Simulation summary

With DFT-r2SCAN, we obtain for Ru substituting for Si at the (114)[1-10] symmetric tilt grain boundary in C11b WSi2 (one solute atom per 0.82 nm²) (remark: not checked against measurements) an energy of the solute at its most stable segregation site minus that on a substitutional site in bulk WSi2 of -3.67 eV.